First-principles data

gaseous CrCl (name: chromium monochloride) was studied in G0W0@ωB97X-D3(BJ)//ωB97X-D3(BJ) (remark: not checked against measurements), where its binding energy of occupied level 1 (counted from the highest, with levels of like energy grouped) equals 8.1 eV, its binding energy of occupied level 2 (counted from the highest, with levels of like energy grouped) equals 8.7 eV, its binding energy of occupied level 3 (counted from the highest, with levels of like energy grouped) equals 9.2 eV, its binding energy of occupied level 4 (counted from the highest, with levels of like energy grouped) equals 10.4 eV, its binding energy of occupied level 5 (counted from the highest, with levels of like energy grouped) equals 10.9 eV and its binding energy of occupied level 6 (counted from the highest, with levels of like energy grouped) equals 11.3 eV.
An In atom (bonded to 5 O; 2.58 Å from the defect) at two interstitial H from a split H2 (charge 0; as one H on metal and a hydroxyl; the metals nearest to either H are Zn at 1.6 Å, Zn at 1.7 Å, In at 2.6 Å, Zn at 2.6 Å and In at 2.6 Å) in a-InZnO (In:Zn = 2:1) was studied in r2SCAN (remark: such values missed their lab check, which had only other elements; a learned potential made the glass), where its quadrupole coupling C_Q of ¹¹⁵In equals -370 MHz and its field-gradient asymmetry η equals 0.74.
The recoil ejection of O from the surface of bare anatase TiO2(101) (single trajectory, topmost O bonded to 2 Ti atoms of the slab and given 9.947 eV of kinetic energy along the outward normal, 1.16 nm² supercell, T = 0 K) was studied in r2SCAN molecular dynamics, where its gain in potential energy (at 70.17 fs) equals 8.15 eV.
Within r2SCAN+rVV10, polar orthorhombic (Pca21) HfO$_2$ with Lu on 6.25% of the cation sites and compensating vacancies on 1.56% of the O sites ((111) epitaxial film, +2% biaxial strain, alloy modeled by one Hf$_{30}$Lu$_2$O$_{63}$ SQS, polarization reversal of 32 formula units along the lowest path found without constraints) (remark: not checked against measurements; the path passes a structure below both polar states) is found to have a switching barrier of 29.2 meV per formula unit.
Substitutional fluorine on the oxygen site next to substitutional phosphorus on the silicon site in zircon-type hafnium(IV) silicate (most stable configuration of each charge state) was studied in HSE06 (remark: not checked against measurements), where its relaxation volume (charge 0) equals 2.3 Å³, its slope of the formation energy with tensile biaxial strain in the (001) plane (charge 0) equals 9 meV/%, its slope of the formation energy with tensile strain under uniaxial stress along [100] (charge 0, minimum over orientations) equals -11 meV/% and its slope of the formation energy with tensile strain under uniaxial stress along [100] (charge 0, maximum over orientations) equals 19 meV/%.
Within r2SCAN, an N vacancy near the interface of SiO2 on the polar faces of GaN (5.9 Å into the GaN from interface 2, the N face, (000-1), of GaN against SiO2, total charge +1, reaction: the N vacancy + H2 → 2 H on its cations) (remark: one path at one site in one model; the H2 is bound to the site; only H's modes are counted; not checked against measurements) is found to have a zero-point correction to the forward barrier (with hydrogen) of -0.081 eV, a zero-point correction to the forward barrier (with deuterium) of -0.057 eV, a zero-point correction to the reverse barrier (with hydrogen) of -0.024 eV, a zero-point correction to the reverse barrier (with deuterium) of -0.017 eV, a zero-point correction to the reaction energy (with hydrogen) of -0.056 eV and a zero-point correction to the reaction energy (with deuterium) of -0.040 eV.
CH$_3$C(C)CH$_3$/D0_23-ZrAl$_3$(110) (Al-terminated) was studied in rev-vdW-DF2 (remark: this method missed its lab check), where its formation energy (against CH4(g) and H2(g)) equals 3.32 eV.
SiGe (F-43m) at 6.25% O occupancy of the Ge site (1.5×10²¹ O atoms per cm³) (ordered alloy, periodic array of neutral dopants, at the undoped r2SCAN lattice, site symmetry mm2, no spin-orbit coupling) was studied in LAK on r2SCAN geometries (remark: not checked against measurements; the host is distorted throughout the cell), where its shift of the conduction band edge on doping (aligned at the host's cores) equals -0.064 eV, its spectral weight kept by the conduction band edge equals 81 % and its share of the conduction band edge on O equals 3.3 %.
Within PBEsol, the band of the skeletal bend at Si bonded to C, two Cl and two O (one mode per cell) at the reacting site after the step O-H* + Si(nPr)Cl3 → O-Si(nPr)Cl2* + HCl on hydroxylated monoclinic HfO$_2$(-111) slab carrying 2.3 bridging and 2.3 terminal OH groups per square nanometer (slab model with a cell area of 1.3 nm²) (remark: not checked against measurements; the product may have lower forms; rough, from few k-points) is found to have an infrared intensity (per cell, summed over both in-plane directions) of 25 km/mol.
Within optB86b-vdW, the ZrSSe-on-ZrS$_2$ bilayer, AbC AbC stacked, with the ZrSSe layer ordered S-Zr-Se upward (stacking listed bottom to top, anions in uppercase, layers strained to a common in-plane lattice constant) (remark: not checked against measurements) is found to have an electrostatic potential step (vacuum above minus below) of -8.7 mV, an interlayer shear mode of rigid layers of 19.6 cm-1 and an interlayer breathing mode of rigid layers of 39.0 cm-1.
Substitutional copper on the gallium site next to substitutional selenium on the arsenic site in cubic gallium monoarsenide (most stable configuration of each charge state) was studied in HSE06, where its lowest principal value of the elastic dipole (positive if it expands the crystal) (charge 0) equals -5.1 eV, its middle principal value of the elastic dipole (positive if it expands the crystal) (charge 0) equals 0.7 eV and its highest principal value of the elastic dipole (positive if it expands the crystal) (charge 0) equals 0.8 eV.
Within RPBE on r2SCAN geometries, Bi migration by the vacancy mechanism in Ta (Im-3m) (on Ta's site, paired with a vacancy of Ta) (remark: not checked against measurements) is found to have a migration barrier (in all three dimensions) of 1.03 eV, a top of the highest hop in which the guest moves (above the lowest guest-vacancy pair) of 0.38 eV and a solute-vacancy binding energy (positive if they attract) of 0.59 eV.
SiBr$_4$(ads) → SiBr$_3$(ads) + Br(ads) on Si-terminated Mo$_5$Si$_3$(110) was studied in rev-vdW-DF2, where its Si-Br distance in the transition state (breaking bond) equals 2.60 Å, its magnitude of the transition state's imaginary frequency (rigid slab) equals 46 cm-1, its net Bader charge on the adsorbate in the transition state equals -0.39 e and its zero-point correction to the forward barrier equals -0.03 eV.
The reaction Si-Si + CH3OH → Si-OCH3 + H-Si of one molecule with one Si-Si bond in hydrogenated amorphous silicon, with 10% H (modelled as H12Si108) (at one 2.47 Å bond picked for a low transition state, with the attacked Si bonded to 4 Si, and the leaving Si to 4 Si at angles of 102°, 104° and 135° to the bond) was studied in rev-vdW-DF2 on r2SCAN+rVV10 geometries (remark: barely checked against measurements; a learned potential made the glass; other bonds change too; probably about 0.2 eV too low, to judge by coupled cluster on molecules; the highest of 3 saddles; includes the molecule's move from another atom, where it may react more easily), where its activation barrier (from the molecule's lowest state beside the bond) equals 0.85 eV.
the reaction SiH(CH3)3* → SiH(CH3)2* + CH3* on Mo(110) precovered with 10.7 Si per nm² (1.12 nm² cell) was studied in harmonic transition-state theory on optB88-vdW//rev-vdW-DF2 (remark: the same calculation in rev-vdW-DF2 missed its lab check on clean surfaces' barriers; may be too fast, as any rise to the separated fragments isn't counted), where its log10 of the forward rate constant in s⁻¹ (200 °C) equals -2.5, its log10 of the forward rate constant in s⁻¹ (300 °C) equals 0.0, its log10 of the forward rate constant in s⁻¹ (400 °C) equals 1.8 and its log10 of the reaction probability per collision from the gas (300 °C) equals -11.0.
Within LAK with a full core hole on r2SCAN geometries, an O atom (of a hydroxyl; neighbours Ga at 1.85 Å (which has 4 O), Ga at 2.09 Å (5 O); H at 0.987 Å; 0.99 Å from the defect) at interstitial H (charge +1; as a hydroxyl; nearest metals Ga at 2.3 Å, Ga at 2.4 Å, Ga at 2.6 Å, Zn at 2.6 Å and Zn at 3.0 Å) in a-GaZnO (Ga:Zn = 2:1) (1 eV broadening, energies calibrated against the measured ZnO peak) (remark: such values missed their lab check; a learned potential made the glass) is found to have an onset of the O K-edge absorption (where the cross-section reaches 0.25 Mb) of 533.43 eV, a centroid of the O K-edge absorption (over 528 to 548 eV) of 539.75 eV, a peak energy of the O K-edge absorption (1st of 3 peaks) of 534.9 eV, a peak energy of the O K-edge absorption (2nd of 3 peaks) of 537.9 eV and a peak energy of the O K-edge absorption (3rd of 3 peaks) of 541.1 eV.
diffusion of the interstitial C along the coincidence interface of C54 TiSi2(001) with Ta-terminated WC-type TaN(0001) (7:19 surface cell match, 4.2° rotation, TaN strained by -1.2% and -1.8%, a < b < c setting) was studied in PBEsol (remark: the same calculation in r2SCAN missed its lab check; an idealized interface; not relaxed in its magnetic state), where its segregation energy from the same defect in bulk TiSi2 (negative if bound) equals -2.20 eV.
Within PBEsol on r2SCAN+rVV10 geometries, Ruddlesden-Popper Sr4Hf3O10 ((001) film at 0% biaxial strain, space group P21/c, the ideal Ruddlesden-Popper cell's axes a ≤ b) (remark: this method missed its lab check; the Ruddlesden-Popper cell can't hold tilts that may lower it) is found to have an optical permittivity along a of 4.28, an optical permittivity along b of 4.28 and an optical permittivity along c of 4.26.
Within rev-vdW-DF2, Ru(PF3) adsorbed on Al/Ru-terminated RuAl(110) is found to have a net Bader charge on the adsorbate of -0.77 e, a work function change on adsorption (one adsorbate per 1.01 nm²) of 0.31 eV and a highest harmonic wavenumber of the adsorbate of 812 cm-1.
an As vacancy near the interface of pseudomorphic In$_{0.5}$Ga$_{0.5}$P on GaAs(001) (depth 7.7 Å in GaAs from interface 1, 4 Ga nearest neighbours) was studied in HSE06 (remark: one site in one model; one charge is only metastable; this method missed its lab check), where its mass-weighted displacement ΔQ between the charge states (+3/+1) equals 14.6 amu^½ Å.
Al on La's site next to N on O's site in hexagonal La2O3 (P-3m1) (charge +4, at a 4-fold site of O, C1 symmetry, local vibrational mode: the highest of 6) was studied in HSE06 at r2SCAN's lattice (remark: its lab check passed, but had no case like this), where its harmonic wavenumber equals 1249 cm-1.
the first transition state in the aqueous cleavage of the Ge-Ge bond of GeH2-Ge on an edge of a ten-atom cage cut from germanium and capped with H, as on a (100) face (a cluster model of germanium) by OH⁻ (3 further explicit waters, etchant at 1 mol/L, direct path with no adduct; at this point: Ge-O forms, Ge-Ge breaks and H transfer) was studied in B3LYP-D4/C-PCM, where its Ge-Ge distance (bond to the leaving group) equals 2.753 Å, its magnitude of the imaginary frequency equals 52 cm-1, its Ge-O distance (forming bond) equals 2.059 Å and its angle between the forming bond and the bond to the leaving group equals 172 degrees.
Within B2GP-PLYP-D3(BJ)//ωB97X-D3(BJ), the gas-phase ion-pair formation e⁻ + Ru(acac)2(cod) → Ru(acac)2⁻ + cod⁺ + e⁻ (acac: acetylacetonato, cod: 1,5-cyclooctadiene) (remark: not checked against measurements) is found to have a thermochemical threshold energy at 0 K of 9.77 eV.
Rh(acac)(CO)$_2$* → Rh(CO)$_2$* + acac* on Rh(211) with 7.3 CO nm⁻² preadsorbed (1.78 nm² cell, acac: acetylacetonate) was studied in r2SCAN+rVV10//rev-vdW-DF2 (remark: the same calculation in rev-vdW-DF2 missed its lab check on clean surfaces' barriers; the slab's lower magnetic state isn't used), where its activation barrier from the adsorbed reactant equals 0.79 eV and its energy of the transition state relative to the gas-phase reactant equals -2.31 eV.
Substitutional molybdenum on the indium site next to an interstitial fluorine atom in bixbyite diindium trioxide (Ia-3) (charge 0, spin 1, on the In site with 6 O at a mean 2.19 Å, about C1 symmetry, nucleus: In with 6 O at 2.17 to 2.22 Å, 3.39 Å from the atom with the most spin) was studied in r2SCAN on HSE06 geometries, where its quadrupole coupling eQVzz/h of ¹¹⁵In equals 155 MHz and its net spin on the atom (in its Voronoi cell) equals 0.010 electrons.
*AlH(CH$_3$)$_2$I + *Cu → *AlH(CH$_3$)I + *Cu(CH$_3$) on CuAl(001) (η2, Al/Cu-terminated, cell axes b < c < a) was studied in rev-vdW-DF2 (remark: this method puts whole depositions too far uphill), where its reaction energy (each species adsorbed separately) equals -0.55 eV.
An O atom (bonded to 2 Ga at 1.90 to 1.94 Å, 1 In at 2.17 Å and 1 Zn at 2.28 Å; 2.9 Å from the defect's centre; 1.7 Å into the amorphous InGaZnO4 from the interface) at an O vacancy with added N (charge -1; 2.2 Å into the amorphous InGaZnO4 from the interface) in a stack of SiO$_2$ on InGaZnO$_4$ (both amorphous, model 2) was studied in r2SCAN ΔSCF on HSE06 geometries (remark: atoms' shifts narrowly missed their lab check; one small model of the interface; includes a wider rearrangement of the stack), where its core-level O 1s binding-energy shift (relative to the same atom without the defect) equals -0.66 eV.
Within LAK, Pt$_3$Ge$_2$ (Cmcm) (remark: not checked against measurements; the lattice has imaginary phonons at 295 K in one or more functionals) is found to have a ballistic conductance per area (across the (111) plane) of 0.677 ×10¹⁵ S/m² and a ballistic conductance per area (mean over all planes) of 0.578 ×10¹⁵ S/m².
α-Ga$_2$O$_3$ (R-3c) doped with F on 1.04% of the O sites (6.5×10²⁰ cm⁻³) (periodic dopants in the neutral charge state, lattice vectors of the r2SCAN-relaxed undoped host, spin-orbit effects omitted) was studied in TASK on r2SCAN geometries (remark: not checked against measurements), where its band velocity relative to the undoped band's (corrected for the array's band folding, at the Fermi surface) equals 1, its spectral weight kept by the unfolded band (at the Fermi surface) equals 99 %, its share of the band on F (at the Fermi surface) equals 0.3 % and its share of the band on the replaced atom before doping (at the Fermi surface) equals 0.5 %.
Within HSE06, substitutional potassium on the lithium site in ferroelectric lithium metaniobate (R3c) (remark: a further charge may be stable) is found to have a lowest stable charge of 0.00 e.
Within harmonic transition-state theory on RPBE//rev-vdW-DF2, the reaction Cu(hfac)2* → Cu(CF3C(O)CC(CF3)O)(hfac)* + H* on Al-terminated θ-CuAl2(001) precovered with 2.7 C2H5 per nm² (1.83 nm² cell, hfac: hexafluoroacetylacetonate) (remark: the surface itself rearranges; it may split as it lands; a lower path, on which other bonds change too, may exist; may be too fast, as any rise to the separated fragments isn't counted; further bonds break past the saddle) is found to have a log10 of the forward rate constant in s⁻¹ (200 °C) of -17.9, a log10 of the forward rate constant in s⁻¹ (300 °C) of -12.4 and a log10 of the forward rate constant in s⁻¹ (400 °C) of -8.6.
Within r2SCAN+rVV10 on rev-vdW-DF2 geometries, an ordered monolayer of the sulfonic acid C18H38O3S (R-SO3H → RSO3* + H*, R = octadecyl, H* on a surface anion) on pristine (1-102) face of the α polymorph of Al$_2$O$_3$ (4.11 × 10¹⁴ molecules/cm², 1 per cell) (remark: not checked against measurements) is found to have a reaction energy per molecule (from the uncoated surface and the gas, negative if favourable) of -5.16 eV.